crystal & symmetry & system & method & remark & result \\
\hline
YAG (Y3Al5O12) & Ia-3d, No. 230 & Sr_Y defect & DFT (r2SCAN) & - & d_min(Sr–O), q = 0 2.39 Å; displacement of Sr from the lattice site in charge state 0 0.03 Å \\
quartz-type GeO2 & - & Al_Ge-P_Ge associate, charge 0, atom: O with 1 P at 1.50 Å and 1 Al at 1.81 Å, 1.5 Å from the defect & PBEsol ΔSCF on r2SCAN geometries & such values missed their lab check & O 1s core-level binding energy shift from the defect-free crystal 0.68 eV \\
otherwise clean (110)-oriented GaSb surface & - & reaction PH3(g) + CH3* → PH2* + CH4(g) (exchange with a surface group; the molecule's H atom bonds to the surface group's C atom, and the rest of the molecule stays on the surface) at a surface Ga atom, H bonded to a neighbouring Sb, A = 1.58 nm² per cell & transition-state theory on rev-vdW-DF2//r2SCAN+rVV10 & not checked against measurements & log10 r (r in s⁻¹ per free site), from the gas phase at 1 Torr and 400 °C -2.5; log10 r (r in s⁻¹ per free site), from the gas phase at 1 Torr and 550 °C -1.7; log10 r (r in s⁻¹ per free site), from the gas phase at 1 Torr and 700 °C -1.1; log₁₀ of the first-order rate constant for reaction from the adsorbed state, in s⁻¹, at 400 °C 3.3; log₁₀ of the first-order rate constant for reaction from the adsorbed state, in s⁻¹, at 550 °C 4.9; log₁₀ of the first-order rate constant for reaction from the adsorbed state, in s⁻¹, at 700 °C 5.9 \\
protolytic ligand substitution of WCl5(g) with CH3C(O)OH(g) that produces W(CH3C(O)O)Cl4(g) and releases HCl(g) & - & - & transition-state theory with Eckart tunneling on PBE0-D3(BJ)//ωB97X-D3(BJ) & the same calculation in ωB97M-V missed its lab check on rates; part of the path wasn't followed, so the barrier may be higher; overstated, as the saddle lies below the reactants; strong spin-orbit coupling is left out & log₁₀ of the rate coefficient in cm³ molecule⁻¹ s⁻¹ at 100 °C in the high-pressure limit -14.6; log₁₀ of the rate coefficient in cm³ molecule⁻¹ s⁻¹ at 200 °C in the high-pressure limit -14.5; log₁₀ of the rate coefficient in cm³ molecule⁻¹ s⁻¹ at 300 °C in the high-pressure limit -14.3; log₁₀ of the rate coefficient in cm³ molecule⁻¹ s⁻¹ at 400 °C in the high-pressure limit -14.2 \\
SiO2/Si(111) interface & - & Si atom (bonded to 4 Si at 2.36 to 2.42 Å; 2.4 Å from the defect's centre; 1.5 Å into the Si from the interface) at a Si vacancy (charge -1; spin moment 1 μB; 0.9 Å into the Si from the interface) in a stack & HSE06 ΔSCF & atoms' shifts narrowly missed their lab check; one small model of the interface; the mean of any spin-split line; the carrier is trapped on other atoms nearby; the frozen core made Si's shifts 12% too large in test molecules & Si 2p CLS vs. the average BE inside defect-free Si -0.50 eV \\
the gas-phase abstraction Ir(cod)Cp + OH → Ir(cyclo[CH2CH2CHCHCH2CHCHCH])Cp + H2O & - & cod: 1,5-cyclooctadiene & transition-state theory with Eckart tunneling on ωB97M-V//ωB97X-D3(BJ) & not checked against measurements; overstated, as the saddle lies below the reactants & log₁₀ of the rate coefficient in cm³ molecule⁻¹ s⁻¹ at 100 °C in the high-pressure limit -11.2; log₁₀ of the rate coefficient in cm³ molecule⁻¹ s⁻¹ at 200 °C in the high-pressure limit -11.6; log₁₀ of the rate coefficient in cm³ molecule⁻¹ s⁻¹ at 300 °C in the high-pressure limit -11.9; log₁₀ of the rate coefficient in cm³ molecule⁻¹ s⁻¹ at 400 °C in the high-pressure limit -12.1 \\
hydroxylated α-Al2O3(0001) termination with 15.3 μ-OH/nm² & - & adsorbed product of the step O-H* + CoCp2 → O-Co(C5H5)* + CpH, surface coverage 0.73 nm⁻² & r2SCAN on r2SCAN+rVV10 geometries & the program warned about the relaxation's electronic state; the product may have lower forms & vacuum level (VL) shift due to the adsorbate, referenced to the adsorbate-free surface 0.64 eV \\
NiAl & Pm-3m, No. 221 & Y diffusion by exchange with a vacancy, begun from Y on an Ni site and an Ni vacancy, lowest pair configuration with Y relocated to an Al site & DFT (r2SCAN) & - & transition-state yttrium magnetic moment 0 μ_B; saddle-point relaxation volume 23.5 Å³; closest Y-Ni contact in the saddle-point configuration 2.39 Å; closest Y-Al contact in the saddle-point configuration 2.81 Å \\
H/Si(110) (H-capped everywhere but the reacting site) & - & band of the bend of SiH bonded to three Si (mixed with the bend of SiH bonded to Ge and two Si; 4 modes per cell) beside the reacting site before the step SiH2Cl2(g) → SiH2Cl* + Cl* (at two bonded surface atoms (bare Si and bare Ge)), cell area 1.3 nm² & rev-vdW-DF2 & not checked against measurements & IR intensity per cell from the dynamic dipole normal to the surface 1.8 km/mol \\
WC & P-6m2 & interstitial Cl, another low site, Cl takes a site of C and pushes that atom out, Cl next to 6 W and 9 C, host C displaced off the lattice sites, 0.05 Å from the nearest ideal C site & DFT (r2SCAN) & - & d_min(Cl-W) 2.33 Å; d_min(Cl-C) 2.86 Å \\
initially bare GaAs(110) surface at HBr coverage of 4.4 nm⁻² & - & removal of one surface atom as GaBr(g), 1.35 nm² surface cell & rev-vdW-DF2//r2SCAN+rVV10 & not checked against measurements; an upper bound & E_rem, lowest value among the sites found, any ligands sourced from the surface 2.76 eV \\
2H-MoTe2 & - & Ca_Mo defect & hybrid DFT (HSE06) & - & trap level E_t − E_v (0/−) 0.10 eV; trap depth E_c − E_t (0/−) 1.11 eV; trap level E_t − E_v (−/2−) 0.81 eV; trap depth E_c − E_t (−/2−) 0.40 eV \\
O vacancy near the interface of a SiO2 layer on the polar faces of GaN & - & 3.0 Å into the amorphous SiO2 from interface 1, the Ga face, (0001), of GaN against SiO2, total charge +1, reaction: Si-H-Si → Si-Si + H on a nearby anion & r2SCAN + transition-state theory with a kT/h prefactor & one path at one site in one model; not checked against measurements & log₁₀ of the forward reaction rate (s⁻¹) including zero-point energy at 125 °C -14.3; log₁₀ of the forward reaction rate (s⁻¹) including zero-point energy at 400 °C -3.0 \\
(10-10) face of beta-Si3N4 carrying 4.5 NH2 sites and 4.5 NH sites per nm² & - & band of the antisymmetric Hf-N stretch of N bonded to two C and Hf (mixed with the rock of CH3 bonded to N; one mode per cell) at the reacting site after the step N-H* + Hf(NMe2)4 → N-Hf(NMe2)3* + HNMe2, cell area 1.3 nm² & rev-vdW-DF2 & such values missed their lab check in r2SCAN+rVV10; the product may have lower forms; less sure, as it couples to atoms that were held & harmonic vibrational frequency 502 cm^-1 \\
monoclinic HfO2(001) between TiN(111) electrodes & - & Ti atom (bonded to 3 N at 2.01 to 2.10 Å and 2 O at 2.02 to 2.19 Å; 2.0 Å from the defect's centre; in the electrode's outer plane) at an O vacancy (0.9 Å outside the electrode's outer plane) in a stack & PBEsol ΔSCF on r2SCAN geometries & atoms' shifts narrowly missed their lab check; one small model of the interface & Ti 2p core-level shift (CLS) referenced to the same atom in the defect-free cell -0.36 eV; initial-state Ti 2p binding energy shift relative to the same atom in the defect-free structure -0.46 eV; screening part of the defect-induced Ti 2p core-level shift (same atom, with vs. without the defect) 0.10 eV \\
reaction MoH2(cyclo[CCHCHCHCH])(Cp)* → MoH2(Cp)* + cyclo[CCHCHCHCH]* on Mo/N-terminated β-Mo2N(001) & - & - & harmonic transition-state theory on optB88-vdW//rev-vdW-DF2 & the same calculation in rev-vdW-DF2 missed its lab check on barriers; an adsorbate's ring lies on the surface, and has nearly left its metal & decadic logarithm of the forward rate coefficient in s⁻¹ at 200 °C 11.7; decadic logarithm of the forward rate coefficient in s⁻¹ at 300 °C 12.1; decadic logarithm of the forward rate coefficient in s⁻¹ at 400 °C 12.3 \\